## amorphous Ga-Zn oxide (Ga:Zn = 1:2), O atom (neighbours Ga at 1.93 Å (which has 4 O), Zn at 1.95 Å (4 O), Zn at 2.00 Å (4 O), Zn at 2.11 Å (5 O); 1.43 Å from the defect) at an O vacancy (charge +2; the missing O was bonded to 1 Ga and 3 Zn; nearest metals Ga at 1.8 Å, Zn at 2.2 Å, Zn at 2.3 Å, Zn at 2.3 Å and Zn at 3.1 Å)
LAK on r²SCAN geometries results
remark: such values missed their lab check; a learned potential made the glass; the sign means little, as η is near 1
electric quadrupole coupling constant C_Q of the O-17 nucleus: 2.15 MHz
EFG asymmetry parameter η: 0.91

## Si_db + S (site back-bonded to three Si) near the interface of a HfO2 film on a Si(001) substrate, depth 0.6 Å in the Si, upper (001) face against HfO2, interface 1
TASK results
remark: one site in one model; shallow levels aren't counted; a lower structure may be missing; the passivant also bonds to other atoms; the defect moves or rebonds away from this site
single stable charge state over the full range of E_F in the Si gap: 0.00 e

## reaction MoH2Cp2* → MoH2(Cp)* + (Cp)* on Mo(110) precovered with 1.1 (Cp) per nm², A = 1.75 nm²
r²SCAN+rVV10//rev-vdW-DF2 results
remark: the same calculation in rev-vdW-DF2 missed its lab check on clean surfaces' barriers; an adsorbate's ring lies on the surface, and has nearly left its metal; it may split as it lands
reaction barrier measured from the adsorbed reactant: 0.21 eV

## Si0.5Ge0.5(100)-(2×1), with one H on each dimer atom, band of the antisymmetric C-H stretch of CH2 bonded to C and N (one mode per cell) at the reacting site after the step Si-H* + Hf(NEtMe)4 → Si-Hf(NEtMe)3* + HNEtMe, 1.2 nm² cell
rev-vdW-DF2 results
remark: not checked against measurements; one random arrangement of the alloy; the product may have lower forms
out-of-plane IR intensity per cell: 10 km/mol

## gaseous LuS, name: lutetium monosulfide
binary-encounter-Bethe (BEB) theory on G0W0 levels//ωB97X-D3(BJ) results
remark: not checked against measurements
total cross section for ionization by electron impact at 8 eV: 0.155 Å²
total cross section for ionization by electron impact at 10 eV: 1.44 Å²
total cross section for ionization by electron impact at 12 eV: 2.98 Å²
total cross section for ionization by electron impact at 15 eV: 4.85 Å²
total cross section for ionization by electron impact at 20 eV: 7.00 Å²
total cross section for ionization by electron impact at 30 eV: 9.33 Å²

## alpha-gallium(III) oxide, point defect Cr_Ga, charge q = 0, 2S = 3, n_def = 1×10²⁰ cm⁻³, direction-averaged
PBEsol (partly with r²SCAN force constants) + T-matrix and Boltzmann transport results
remark: the same calculation in r2SCAN missed its lab check; leaves out scattering by the defect's spin or reorientation
κ_lat(200 K): 25.4 W/(m K)
κ_lat(400 K): 10.7 W/(m K)
κ_lat(600 K): 6.99 W/(m K)

## SiH3N(CH3)2 adsorbate on the NiSi(111) slab with mixed Ni–Si termination and a pre-existing adlayer of 3.5 N(CH3)2 units per nm², A = 1.16 nm²
rev-vdW-DF2 results
remark: an adsorbed state may be short-lived
adsorbate net charge from Bader charge analysis: -0.01 e
adsorption-induced work function shift Δφ: 0.08 eV
highest unscaled harmonic adsorbate frequency ω_max: 2999 cm⁻¹

## SiO2/Si(001), O atom (bonded to 2 Si at 1.63 to 1.64 Å with an angle of 149°; 1.6 Å from the defect's centre; 0.7 Å into the Si from the interface) at a Si dangling bond (backed by two Si and one O) (charge 0; spin moment 1 μB; 1.3 Å into the Si from the interface) in a stack
r²SCAN ΔSCF on HSE06 geometries results
remark: atoms' shifts narrowly missed their lab check; one small model of the interface; the mean of any spin-split line; includes this model's interface dipole
O 1s XPS peak shift toward higher binding energy from the average position inside the amorphous SiO2 before the defect is introduced: -1.54 eV

## clean InAs(110), surface As atom (bonded to 3 In, and to Ti of the adsorbate; 0.4 Å below the adsorbate-free surface's top heavy atom) beside the adsorbed product of the step TiCl4 → TiCl3* + Cl*, adsorbate coverage of 0.64 per nm²
HSE06 ΔSCF on r²SCAN+rVV10 geometries results
remark: its lab check passed, but had no case like this; its calibration, in a metal, may not carry over; the product may have lower forms
As 3d5/2 binding energy (referenced to the vacuum level of the adsorbate-free surface, calibrated to one measured line): 45.75 eV

## hafnia in Pca21, polar orthorhombic, axes b < c < a, uniaxial tension along [001], other stresses relaxed
PBEsol results
remark: not checked against measurements; the functionals may not fail in the same way
ε_eng at peak tensile stress: 9.2 %

## cubic boron arsenide, point defect Mn_B
r²SCAN with HSE06 band edges results
remark: this method missed its lab check on levels
ZPL energy for hole capture by the -1 charge state: 0.96 eV
lattice relaxation energy for hole capture by the -1 charge state: 0.10 eV
average vibrational quantum for hole capture by a center of charge -1: 67 meV
lower-bound estimate of the Huang–Rhys parameter S for hole trapping in charge state -1: 1.5
classical barrier for nonradiative hole capture in charge state -1: 1.85 eV
emission linewidth at 300 K for hole capture by the -1 charge state: 0.21 eV

## Q³ α-cristobalite SiO2(101) surface (4.9 SiOH nm⁻²), band of the Si-O stretch of OH bonded to Si (mixed with the motion of the slab's own bonds; bend of OH bonded to Si; the 2nd highest in wavenumber of 3 such; 2 modes per cell) at the reacting site after the step O-H* + Si(nPr)(OMe)3 → O-Si(OMe)3* + C3H8, simulation cell of 1.6 nm²
rev-vdW-DF2 results
remark: not checked against measurements; the product may have lower forms
out-of-plane IR intensity per cell: 140 km/mol